Calculated properties

## BaSrMgWO6 (F-43m), at 5 GPa
SevenNet-0 (machine-learned potential) results
volume: 13.0 Å³ per atom

## Ti$_2$NbAl$_2$ (Amm2)
r²SCAN+rVV10 results
volume: 16.5 Å³ per atom

## H$_4$SnNCl$_3$ (R3)
sX-LDA results
volume: 18.2 Å³ per atom

## RuAgZn$_2$ (Fm$\bar{3}$m)
LDA results
volume: 13.4 Å³ per atom